- GaGe2Na5 (#11): WC (remark: doubtful: it includes the strain energy of another functional's geometry) formation energy -0.14 eV per atom